Crystal	Symmetry	System	Theory	Result
orthorhombic Pt₂RuSi₆Zr₆	Immm	-	PET-OMAD-S (machine-learned potential)	formation energy per atom -1.1 eV atom⁻¹
trigonal C₂Sn₂Ta₃Ti	P3m1	Taᵢ⁰, 32 atoms per supercell	HSE06	DOS within ~0.4 eV of E_F 0.380 states/eV per atom